* SnLa4Sb2 (I-42d, No. 122), indium at the tin position, site fraction 1/4: r2SCAN substitutional energy 0.9 eV
* Mg2Cr2Fe4B7C (Fmm2), middle pair: PBEsol average DOS within approximately ±0.4 eV of the Fermi level 0.529 states/eV per atom, near-E_F spin polarization -10.02 %, total spin magnetic moment of the cell 8.046 Bohr magnetons, maximum atom-resolved spin moment 1.118 Bohr magnetons, defect pairing energy (negative when pairing is favourable) 0.010 eV
* SnCuAg2Se4 (I-42m, No. 121), neutral copper-on-silver antisite, 32-atom simulation cell, with respect to the elemental phases: PET-OMat-S (machine-learned potential) E_f -0.1 eV
* Au3YCa2 (C2/m, No. 12), lanthanum at the yttrium position, site fraction 1/4: HSE06 average DOS within approximately ±0.4 eV of the Fermi level 0.526 states/eV per atom
* ZnCa3Sr (Cm, No. 8): PBEsol (remark: without LO-TO splitting) highest optical phonon frequency at Γ 159 1/cm
* YMnGeO5 (P-1), neutral Mn-on-Ge antisite, 32-atom cell: r2SCAN total spin magnetic moment of the cell 5 Bohr magnetons, maximum atom-resolved spin moment 3.398 Bohr magnetons
* VK2Br6 (Fm-3m, No. 225): PET-OMat-S (machine-learned potential) mean atomic volume 32 Å³/atom
* MoBaF6 (R-3m, No. 166): HSE06 magnetization M 0.2 μB per atom
* VMoReSe5Te (Cm, No. 8): r2SCAN+D3(BJ) mean nearest-neighbour (NN) distance of molybdenum for a coordination number of 6 2.581 Å, mean nearest-neighbour (NN) distance of rhenium for a coordination number of 6 2.503 Å
* Sn2Co4ScGe4 (I-42m, No. 121), (001) face, 12.4 Å thick film: r2SCAN surface energy γ 1.3 J m-2
* RhZrAs (Pnma, No. 62), (010) face, 5.9 Å thick film: r2SCAN surface energy γ 2.0 J m-2
* Ni2PdPt (R-3m, No. 166), (11-20) face, 4.0 Å thick film: MACE-MPA-0 (machine-learned potential) surface energy γ 1.9 J m-2
* SnTi2Ba3O9 (Cmm2, No. 35), neutral tin-on-titanium antisite, 30-atom simulation cell, with respect to the elemental phases: PBEsol E_f 4.7 eV
* Al2CaSe4 (I422, No. 97), (100) face, 14.9 Å thick film: PET-MAD-S 1.6 (machine-learned potential) surface energy γ 0.2 J m-2
* ordered Ta0.6Nb0.4N (P-6m2, No. 187), carbon at the nitrogen position (next to 6 Nb), with 20% carbon: r2SCAN average DOS within approximately ±0.4 eV of the Fermi level 0.299 states/eV per atom
* CuAg3Pd4 (C2/m, No. 12), gold at the silver position (next to 4 Ag and 8 Pd), site fraction 1/12: r2SCAN a 5.572 Å, lattice parameter b 5.571 Å, c-axis lattice parameter 8.386 Å, average distance from the dopant site to its 12 nearest neighbors 2.826 Å, change in cell volume per atom 0.081 %